* Sn2Si2SSe7 [P1]: r²SCAN mean electron mass 0.86 m_e